Computed values

* YRh3Ga2 (P6/mmm): r2SCAN Y-site Vzz 3.14 ×10²¹ V/m², asymmetry parameter of the electric field gradient at Y 0.00, Rh-site Vzz 7.18 ×10²¹ V/m², asymmetry parameter of the electric field gradient at Rh 0.99, Ga-site Vzz -8.41 ×10²¹ V/m², asymmetry parameter of the electric field gradient at Ga 0.00
* Hf2Co2Si (Cmmm, No. 65): r2SCAN Hf-site Vzz -12.0 ×10²¹ V/m², asymmetry parameter of the electric field gradient at Hf 0.70, magnitude of e²qQ/h at the Hf site 979 MHz, highest Hf NQR frequency 199 MHz, Co-site Vzz 8.97 ×10²¹ V/m², asymmetry parameter of the electric field gradient at Co 0.19
* Mn2FeZnC (P4/mmm, No. 123): r2SCAN Zn-site Vzz -0.52 ×10²¹ V/m², asymmetry parameter of the electric field gradient at Zn 0.72, magnitude of e²qQ/h at the Zn site 1.52 MHz, highest Zn NQR frequency 0.421 MHz, C-site Vzz -0.70 ×10²¹ V/m², asymmetry parameter of the electric field gradient at C 0.49
* Zr5InSn3 (P63/mcm, No. 193): r2SCAN In-site Vzz 5.44 ×10²¹ V/m², asymmetry parameter of the electric field gradient at In 0.00, magnitude of e²qQ/h at the In site 101 MHz, highest In NQR frequency 16.9 MHz, Sn-site Vzz -6.40 ×10²¹ V/m², asymmetry parameter of the electric field gradient at Sn 0.83
* CsNaPdBi2 (Cmcm, No. 63): r2SCAN+rVV10 Cs-site Vzz -3.45 ×10²¹ V/m², asymmetry parameter of the electric field gradient at Cs 0.82, magnitude of e²qQ/h at the Cs site 0.286 MHz, highest Cs NQR frequency 0.057 MHz, Na-site Vzz 0.81 ×10²¹ V/m², asymmetry parameter of the electric field gradient at Na 0.16
* C5H3ClN6Pd (C2/c, No. 15): r2SCAN+rVV10 Cl-site Vzz 20.4 ×10²¹ V/m², asymmetry parameter of the electric field gradient at Cl 0.18, magnitude of e²qQ/h at the Cl site 40.2 MHz, highest Cl NQR frequency 20.2 MHz
* CH10AlFN2O6P2 (Cmcm, No. 63): r2SCAN+rVV10 F-site Vzz 9.67 ×10²¹ V/m², asymmetry parameter of the electric field gradient at F 0.28
* C16H17BrClNO2 (P-1, No. 2): r2SCAN+rVV10 N-site Vzz -8.42 ×10²¹ V/m², asymmetry parameter of the electric field gradient at N 0.11, magnitude of e²qQ/h at the N site 4.16 MHz, highest N NQR frequency 3.23 MHz, Br-site Vzz 71.7 ×10²¹ V/m², asymmetry parameter of the electric field gradient at Br 0.11